Compound	Symmetry	Case	Theory	Remark	Result
Sn5Ge2Si5	P1	neutral Ge vacancy (next to 2 Si and 2 Sn), 24-atom cell, from the pure elements	r2SCAN	doubtful	defect formation energy 2.17 eV
Ti$_{2}$NbIn(001)	Cmcm	t$_{film}$ = 7.1 Å	AM05	-	work function Φ 3.90 eV
ordered In$_{0.5}$GaAl$_{0.5}$O$_{3}$(110)	C2/c	t$_{film}$ = 13.0 Å	vdW-DF2	-	electron affinity χ 5.14 eV
MoNi$_{2}$Al	P4/mmm	-	r2SCAN+rVV10	doubtful: it includes the strain energy of another functional's geometry	formation enthalpy -0.31 eV per atom
ordered Rb$_{0.5}$K$_{0.5}$HI$_{2}$	I422	-	HSE06	-	arithmetic mean of the Voigt and Reuss shear moduli 4.31 GPa; E$_{VRH}$ 11.07 GPa; mixing enthalpy with respect to I4/mcm KHI$_{2}$ and I4/mcm RbHI$_{2}$ 1.875 meV atom⁻¹; ν (Hill average) 0.285; longitudinal sound velocity v$_{l}$ (polycrystalline) 2.032 km/s; isotropic aggregate V$_{S}$ 1.113 km/s
GaAlS2Se	Cm	Pb substituting for Al, 1 in 6	HSE06	-	substitution energy E$_{sub}$ 2.97 eV
KClF$_{2}$(11$\bar{2}$0)	R$\bar{3}$m	t$_{film}$ = 10.8 Å	r2SCAN	-	electron affinity χ 3.05 eV
CaAg$_{2}$SnS$_{4}$	I$\bar{4}$2m	Cl substitutional on S, site fraction 1/16	EV93	-	theoretical maximum gap around the Fermi energy 1.129 eV; theoretical gap between the highest occupied and lowest unoccupied levels 0.000 eV
SrTa$_{4}$O$_{11}$	P6$_{3}$22	Ge substitutional on O (site 3 of 3), site fraction 1/22	optB86b-vdW	doubtful: it includes the strain energy of another functional's geometry	substitution energy E$_{sub}$ 7.76 eV
ordered Hf$_{0.5}$Zr$_{0.25}$Ti$_{0.25}$PtS$_{4}$	C2/m	-	HSE06+D3	-	average distance from Zr to its 6 nearest neighbors 2.544 Å; average distance from Ti to its 6 nearest neighbors 2.427 Å
Ba2CuSn3	Fmmm	neutral Cu vacancy, 24-atom cell, from the pure elements	optB88-vdW	doubtful: it includes the strain energy of another functional's geometry	defect formation energy 0.15 eV
Nb$_{5}$Se$_{4}$	I4/m	-	GFN1-xTB (tight binding)	-	DOS near E$_{F}$ (about ±0.4 eV) 1.452 states/eV per atom
Ru$_{2}$Co(0001)	P$\bar{3}$m1	t$_{film}$ = 6.3 Å	MS-B86bl	-	DOS near E$_{F}$ (about ±0.2 eV) 1.133 states/eV per atom; spin polarization near the Fermi level -19.68 %; largest atomic spin magnetic moment 1.073 μB
Ba$_{2}$ZnAsSb	P2$_{1}$/m	-	MACE-MPA-0 (machine-learned potential)	-	formation enthalpy -0.89 eV per atom
KLiZnTe$_{2}$	I$\bar{4}$m2	-	PET-OMat-S (machine-learned potential)	-	mean atomic volume 29.5 Å3/atom
Y5Pd4Ga	P4/mmm	(110) surface, 9.8 Å film	BEEF-vdW	doubtful: it includes the strain energy of another functional's geometry	surface formation energy 1.09 J/m^2